Calculated properties

a free-standing (100) film of 4 cation layers cut from polar orthorhombic (Pca21) Hf0.5Zr0.5O2, polar axis c, Hf and Zr in alternate planes, in-plane lattice relaxed, with areas as cut, bare, faces named by its polarization as cut / r²SCAN+rVV10 (remark: not checked against measurements; the film left that phase as it relaxed, and what it became depends on the search) / surface excess energy per unit area relative to the parent crystal, averaged over both sides: 1.338 J/m^2 / relative energy with the bulk monoclinic (P21/c) phase set to zero: 571.1 meV per cation / vacuum level step across the film (positive-polarization side minus negative-polarization side): 0.01 eV